Computed values

At the r2SCAN with half a core hole level, an O atom (neighbours In at 2.09 Å (which has 4 O), In at 2.16 Å (6 O), In at 2.17 Å (6 O), In at 2.39 Å (6 O)) in a-InGaZnO₄ obtained at a quenching rate of 3 K ps⁻¹ (defect-free, melt-quenched sample 3, broadened by 1 eV, energy scale aligned to the experimental peak of ZnO) (remark: not checked against measurements; a learned potential made the glass) shows an oxygen K-edge photoabsorption cross section at peak 1 of 3 of 0.91 Mb, an O K-edge XAS peak cross-section (peak 2 of 3) of 1.10 Mb and an O K-edge XAS peak height (absolute cross section, 3rd of 3 peaks) of 0.44 Mb. At the ωB97X-D3(BJ) level, gaseous Mo(OMe)3⁺ (singlet, cation of: trimethoxomolybdenum) (remark: a ground state's spin is unsure) shows a central atom–ligand distance d(Mo–O) of 1.765 Å and an O–Mo–O angle of 120 deg.